Calculated properties

PET-OMat-S (machine-learned potential) predicts that intermetallic Ba2Ga7Sn (space group No. 115) has an atomic volume of 25 Å³/atom. PBE0 gives Ag2In4BiSbSe4 (space group No. 21) an atomic volume of 31 Å³/atom. PET-OMat-S (machine-learned potential) gives magnesium dicarbide (MgC2) (space group No. 136) an atomic volume of 13 Å³/atom. PBEsol gives intermetallic Mg2La3Sn (space group No. 65) (+2.4% uniaxial strain along [010]) an atomic volume of 30 Å³/atom. r²SCAN predicts that intermetallic Nb2WMo4 (space group No. 42) (at 6 GPa) has an atomic volume of 16 Å³/atom. r²SCAN predicts that the niobium molybdenum titanium oxide NbMoTi2O8 (space group No. 21) has an atomic volume of 12 Å³/atom. r²SCAN predicts that the calcium lead selenide Ca3PbSe4 (space group No. 139) has an atomic volume of 27 Å³/atom. PET-OMAD-S (machine-learned potential) predicts that Cd2Be3S3Se2 (space group No. 44) has an atomic volume of 19 Å³/atom. MEAM (force field) predicts that intermetallic Mn6Fe3Co2Ni (space group No. 9) has an atomic volume of 12 Å³/atom. PBEsol gives Sr2Ca2SbBiSe (space group I4mm) an atomic volume of 34 Å³/atom. PBEsol gives the lanthanum sodium selenide LaNa3Se3 (space group No. 148) an atomic volume of 28 Å³/atom. LDA gives the strontium lead telluride SrPb2Te3 (space group No. 71) an atomic volume of 33 Å³/atom.